low-density a-InGaZnO4 model with ρ = 5.24 g·cm⁻³, In atom (with a share of the trapped electrons; neighbours O at 2.16, 2.19, 2.29 and 2.33 Å; nearest metal Ga at 2.70 Å; 4.15 Å from the defect) at interstitial H (charge -1; as a hydroxyl; nearest metals In at 2.4 Å, In at 2.5 Å, Zn at 2.6 Å, Zn at 2.8 Å and Ga at 3.1 Å) / LAK ΔSCF on r2SCAN geometries (remark: not checked against measurements; a learned potential made the glass; metals trap two of the electrons, and in HSE06 such forms are almost never as stable as charge +1; includes a lasting rearrangement of the glass; without the cell's charged background, about 0.2 eV higher per unit of positive charge) / core-electron binding energy shift ΔCEBE of In 3d from the In mean in the defect-free film -0.42 eV